DFT results

crystal & case & functional & remark & result \\
\hline
three-step thermal ALD of Rh on the Rh(111) surface with sequential [RhCl(PF3)2]2, NH3 and H2 exposures & doses: 10 Pa for 2 s then 100 Pa for 10 s then 100 Pa for 10 s, with 5 s purges & a mean-field microkinetic model on r²SCAN+rVV10//rev-vdW-DF2 (worse than guessing on published processes) & this model missed its lab check; the slab's lower magnetic state isn't used; no growth of Rh; that may be false, as this functional puts deposition too far uphill & net GPC (Rh, 100 °C) 0.013 atoms/nm² \\
Si(111)-Cl surface & reaction GeH4(g) + Cl* → H* + GeH3Cl(g) (exchange with a surface group; the two bonds swap partners) at a surface Si atom, surface cell area 1.15 nm² & rev-vdW-DF2//r²SCAN+rVV10 & not checked against measurements & E_ads before reaction (negative = bound) -0.14 eV; reaction energy ΔE, separated reactants → separated products 0.21 eV; reaction energy to the adsorbed product state, referenced to the separated reactants, before desorption -0.03 eV; E_des of the gaseous product 0.25 eV \\
Ga2O3 in the amorphous phase & O atom (bonded to 4 Ga; 2.39 Å from the defect) at an O vacancy holding one H (charge +1; as H on metal; the missing O was bonded to 3 Ga; nearest metals Ga at 1.7 Å, Ga at 2.0 Å, Ga at 2.0 Å, Ga at 2.9 Å and Ga at 3.1 Å) & r2SCAN & not checked against measurements; a learned potential made the glass; without the cell's charged background, about 0.2 eV higher per unit of positive charge; with the core hole its sign may differ & O 1s BE shift (initial state only) vs. mean O BE of the defect-free film 0.34 eV; initial-state chemical shift of the O 1s XPS binding energy from the same atom's defect-free value 0.49 eV \\
reaction NiCl* → Ni* + Cl* on the Ni/Si-terminated NiSi(111) surface & - & rev-vdW-DF2 & this method missed its lab check; the saddle has no imaginary mode on a rigid slab; the surface itself rearranges; the barrier may be too low, as DFT didn't follow the whole path & intrinsic activation energy of the surface step, from the adsorbed reactant 0.71 eV \\
gas-phase ion-pair formation e⁻ + Fe(C4H6) → Fe⁻ + 1,3-C4H6⁺ + e⁻ & ligand: butadiene & ωB97M-V//ωB97X-D3(BJ) & not checked against measurements; unsure, as CCSD(T) disagrees & thermochemical reaction threshold ΔE(0 K) 9.39 eV \\
InGaZnO4 in the amorphous phase & O atom (neighbours Zn at 1.89 Å (which has 3 O), Zn at 1.98 Å (4 O), Zn at 2.00 Å (4 O), Zn at 2.00 Å (4 O)), no defects, quench #1, broadening = 1 eV, energy calibrated to expt. ZnO peak & LAK with a full core hole on r²SCAN geometries & not checked against measurements; a learned potential made the glass & peak absorption cross section at the oxygen K edge (1st peak out of 3) 0.88 Mb; O K-edge absorption cross section at the 2nd of 3 peaks 0.89 Mb; O K-edge XANES peak cross-section (peak 3 of 3) 0.38 Mb \\
shorted metal-ferroelectric-metal structure of Pca2_1 Hf0.5Zr0.5O2(001) with W(110) as top and bottom electrodes & 8 cation planes thick, ordered alloy, bcc W strained to fit the film, abrupt single-domain model, polarization counted from cubic fluorite, with Al in place of all the outermost cations and 1/2 O removed for each outermost cation at its top interface & PBEsol on r²SCAN+rVV10 geometries & not checked against measurements; such voltages were far off in lab checks, mostly with the wrong sign & internal bias voltage at zero displacement field (top minus bottom electron barrier height) 0.16 V \\
an adatom of Au on free-standing monolayer 1T-SnS2 & - & HSE06 & depends on the cell's size; a charge is only barely stable; such values missed their lab check & (0/-) thermodynamic transition level above the valence band edge 2.48 eV; (0/-) thermodynamic transition level below the conduction band edge 0.05 eV; (0/-1) charge transition level relative to the vacuum level -4.96 eV \\
an isolated pair of neutral Sn and Lu atoms & lowest electronic state found, classical scattering by the repulsive part of the potential, by centre-of-mass energy & scalar-relativistic r²SCAN & not checked against measurements & MTCS at 100 eV 5.49 Å²; MTCS at 300 eV 3.51 Å²; MTCS at 1000 eV 2.01 Å²; MTCS at 3000 eV 1.13 Å² \\
polar orthorhombic (Pca2_1) ZrO2, Gd on 3.12% of cation sites, Sc on 3.12% of cation sites, compensating O vacancies on 1.56% of O sites & fully relaxed, single Zr30GdScO63 SQS & r²SCAN+rVV10 & not checked against measurements & ⟨ε_∞⟩ 4.99 \\
amorphous In2O3 containing an H_i defect & charge state q = +1, hydroxyl with r(O–In) = 2.20, 2.21, 2.62 Å and r(H···O) = 1.71 Å to the next O & r2SCAN & a learned potential made the glass; this method's wavenumbers just missed their lab check & harmonic vibrational frequency of the O-H stretch 3134 cm-1; oxygen–hydrogen bond length 0.996 Å; net Bader charge of H 0.61 e \\
gas-phase dissociative ionization e⁻ + MoCp2H → MoCp2 + H⁺ + 2 e⁻ & - & PBE0-D3(BJ)//ωB97X-D3(BJ) & not checked against measurements & thermochemical reaction threshold ΔE(0 K) 16.22 eV \\
amorphous Si3N4 with surface densities of 4.3 NH2 and 4.3 NH per nm² & reaction pyrrole → NC4H4* + H* (by N-H scission, opening one of the surface's Si-N bonds), 1.16 nm² surface unit cell & r²SCAN+rVV10 & this method missed its lab check on barriers; a lower path may exist; its edge-sharing tetrahedra may be unusually reactive; one patch of a glass that a learned potential made; the slab has a lower form & barrier height measured from the adsorbed state 1.53 eV; E_TS − E(separated reactants) 0.73 eV \\
silicon dangling bond back-bonded to three oxygen atoms near the interface of SiO2 with Si0.5Ge0.5(001) coherently strained to Si & 3.6 Å into the amorphous SiO2 from interface 2, total charge 0, reaction: Si• + H2O → Si-OH + H & HISS & one path at one site in one model; an end point may not be fully relaxed; more than one step, with one saddle converged; the path dips below its end; not checked against measurements & E_a,rev 1.00 eV \\
the gas-phase dissociative electron attachment e⁻ + GaH2(OSiMe3) → GaH2⁻ + OSiMe3 & - & CCSD(T)//ωB97X-D3(BJ) & not checked against measurements & thermochemical reaction threshold ΔE(0 K) 3.73 eV \\
the gas-phase dissociative electron attachment e⁻ + SnF3(OH) → SnF3⁻ + OH & - & CCSD(T)//ωB97X-D3(BJ) & not checked against measurements & thermochemical reaction threshold ΔE(0 K) -0.41 eV \\
methyl-terminated amorphous SiO2 with residual OH (2.8 Si-CH3 and 1.4 OH per nm²), a model of SiOCH & reaction C4H12NSi* + H2 → C4H13NSi + H* at a full inhibitor layer of bis(dimethylamino)dimethylsilane (bound by SiMe2(NMe2)2 + H* → SiC4H12N* + C2H7N; 0.7 per nm²), 1.45 nm² surface unit cell & r²SCAN+rVV10 & one patch of a glass that a learned potential made; the slab may have a lower form & Si–H separation at the saddle point for the bond that forms 1.78 Å; H–O separation at the saddle point for the bond that forms 1.36 Å; H-H separation in the transition state, bond broken in the reaction 0.90 Å; Si–O separation at the saddle point for the bond that breaks 2.16 Å; minimum possible magnitude of the transition state's imaginary frequency 846 cm-1; zero-point energy of the transition state less that of the separated reactants 0.13 eV \\
gaseous tetramethoxotin (Sn(OMe)4) & Sn atom (bonded to 4 O), molecule in vacuo & r²SCAN+rVV10 & - & internuclear distance of the tin-oxygen bond 1.95 Å \\
a shorted capacitor of wurtzite AlN (0001) between Hf-ended HfN(111) electrodes & 8 cation planes thick, rock-salt HfN strained to fit the film, abrupt single-domain model, planes counted from the interface that the polarization points away from & r²SCAN+rVV10 & not checked against measurements & avg. cation Bader charge, cation plane no. 1 2.38 e; avg. cation Bader charge, cation plane no. 2 2.40 e; avg. cation Bader charge, cation plane no. 3 2.40 e; avg. cation Bader charge, cation plane no. 4 2.40 e; avg. cation Bader charge, cation plane no. 5 2.40 e; avg. cation Bader charge, cation plane no. 6 2.40 e \\
bare TiN(100) versus amorphous SiO2 with 4.1 OH per nm² & initial uptake of (1-ethyl-1,4-cyclohexadiene)(ethylbenzene)ruthenium after the inhibitor butanal (100 Pa; a layer with a one-molecule gap in each cell wherever it stays), precursor at 10 Pa & transition-state theory on rev-vdW-DF2//r²SCAN+rVV10 (no better than guessing on published processes) & this method missed its lab check on sticking probabilities; first steps on ideal surfaces, not a film's selectivity; one patch of a glass that a learned potential made; the limits are for a further step that takes 1 s or no time; the reference surface relaxed to a lower form; the slab has a lower form; this approach missed its lab check on selectivity; uptake on SiO2 is rough; uptake on TiN(100) is rough & lower bound on log10 of the TiN(100):SiO2 uptake-rate ratio at 150 °C -35.2; lower bound on log10 of the TiN(100):SiO2 uptake-rate ratio at 250 °C -28.5; lower bound on log10 of the TiN(100):SiO2 uptake-rate ratio at 350 °C -23.8; upper limit of log10 of the uptake rate on TiN(100) over that on SiO2 at 150 °C -29.1; upper limit of log10 of the uptake rate on TiN(100) over that on SiO2 at 250 °C -20.7; upper limit of log10 of the uptake rate on TiN(100) over that on SiO2 at 350 °C -16.6 \\
SiF4* dissociation to SiF3* + F* on Si-terminated IrSi(011) (cell axes ordered b < a < c) & - & RPBE//rev-vdW-DF2 & the reactant is unbound in this method, so this means little & intrinsic activation energy of the surface step, from the adsorbed reactant 0.91 eV \\
polar orthorhombic (Pca21) HfO2 with Ni on 9.38% of the cation sites and compensating vacancies on 4.69% of the O sites & fully relaxed, single Hf29Ni3O61 SQS & LDA & not checked against measurements & a lattice parameter 5.146 Å; cell length b 4.965 Å; lattice constant c 4.995 Å \\
single interstitial Mo atom in a-La2O3 & +1 charge state, Fermi level at the middle of the gap, averaged over supercells using the most stable site in each & r²SCAN+rVV10 on r²SCAN geometries & not checked against measurements; a learned potential made the glass; charge or spin leaves the guest in some cells; the glass settled further in some cells & E_sol vs. bulk Mo 2.12 eV; insertion energy relative to an isolated Mo atom -3.87 eV \\
wurtzite ZnO co-doped with Na (25% of cation sites) and Ga (25% of cation sites) & fully relaxed, single Zn24Na12Ga12O48 SQS & r²SCAN+rVV10 & the gap is narrow, which makes responses unsure & average Born effective charge of Zn perpendicular to the c axis 2.02 e; mean Z*_∥(Zn), parallel to c 2.08 e; average Born effective charge of Na perpendicular to the c axis 1.00 e; mean Z*_∥(Na), parallel to c 1.04 e; average Born effective charge of Ga perpendicular to the c axis 2.71 e; mean Z*_∥(Ga), parallel to c 2.74 e \\